DFT results

HSE06 predicts that Ca₅Ge₃O₁₁ in #2 has a calculated Eg^dir of 5.19 eV.